{"compound": "defect complex of an oxygen vacancy and an added fluorine atom near the a-Al2O3/a-SiO2 heterointerface", "system": "0.5 Å into the amorphous SiO2 from interface 1", "method": "DFT (r2SCAN)", "remark": "one site in one model; a metastable level in HSE06; includes a wider rearrangement of the stack; the same calculation in HSE06 missed its lab check", "Fermi level above the amorphous Al2O3 VBM at which charge states +1 and 0 have equal formation energy [eV]": 3.97, "Fermi level above the amorphous Al2O3 VBM at which charge states 0 and -1 have equal formation energy [eV]": 2.84}